DFT results

r2SCAN meta-GGA gives Ag₃Al₄ [C2/m] a shear modulus of 34.5 GPa, a Young's modulus of 92.9 GPa, a Poisson ratio of 0.34, a density of 6.24 g/cm³, a hydrostatic bulk modulus of 98.8 GPa and a universal anisotropy index of 1.3.
r2SCAN+rVV10 gives RuC₄O₄I₂ [C2/c] a mean Bader basin volume (Ru) of 13.8 Å³, a mean Bader basin volume (C) of 9.8 Å³, a mean Bader basin volume (O) of 20.0 Å³ and a mean Bader basin volume (I) of 48.7 Å³.
r2SCAN+rVV10 predicts that C₁₆H₁₂CdN₆S₄ [P2₁/c] has a bulk over shear modulus of 2.35, a longitudinal sound speed of 3.61 km/s, a transverse sound speed of 1.88 km/s, a mean sound speed of 2.11 km/s, a Debye temperature of 271 K and a minimum lattice thermal conductivity of 0.77 W/(m K).
r2SCAN meta-GGA predicts that La₂Co₅Zn₅ [Pmmm] has an electrons per atom (filled shells, Zn 3d) of 9.9 and a band centre from the Fermi level (filled shells, Zn 3d) of -7.54 eV.
r2SCAN meta-GGA gives double perovskite Rb₂NaInF₆ a distance to the next valence band of 0.00 eV.
r2SCAN+rVV10 predicts that Cs₃NaAg₂Bi₂ [Pm] has a hole mass (at 14° from the normal to the ab plane) of 3.1 m_e, a hole mass (along b) of 3.4 m_e and a hole mass (at 14° from a) of 6.1 m_e.
r2SCAN+rVV10 gives BaSrAu [I4mm] a mean Bader basin volume (Ba) of 36.3 Å³, a mean Bader basin volume (Sr) of 34.4 Å³ and a mean Bader basin volume (Au) of 42.4 Å³.
r2SCAN meta-GGA gives W2AlSi3 [P4mm] a shear modulus of 158 GPa, a Young's modulus of 381 GPa, a Poisson ratio of 0.21, a density of 9.59 g/cm³, a hydrostatic bulk modulus of 216 GPa and a universal anisotropy index of 1.1.
r2SCAN+U+rVV10 gives C12H24Ca2CoN6O24 [P-1] a net moment of 0.04 μB per atom.
r2SCAN meta-GGA predicts that Sc₅ZrPd₆ [Immm] has a unscreened plasma energy of free electrons of 5.44 eV, a least unscreened plasma energy over polarisations of 5.09 eV, a lowest plasmon of 10.90 eV, a plasmonic quality −ε1/ε2 at 633 nm of 0.85, a sunlight absorbed by an opaque piece of 39 % and a daylight through a 10 nm film of 59 %.
r2SCAN shifted to the HSE06 gap + spin-orbit coupling gives Ag₃Bi₃ZrS₈ [R3̄m] a refractive index at long wavelengths of 3.67, an electronic permittivity of 13.5, a refractive index at 589 nm of 4.92, a birefringence at long wavelengths of 0.492, a birefringence at 589 nm of 0.968 and an onset of direct absorption at 1 per μm of 1.64 eV.
r2SCAN meta-GGA predicts that HfZrNb2 [Cmm2] has a states at the Fermi level per eV per atom of its element (Hf 5d) of 1.28, a states at the Fermi level per eV per atom of its element (Zr 4d) of 1.26 and a states at the Fermi level per eV per atom of its element (Nb 4d) of 1.10.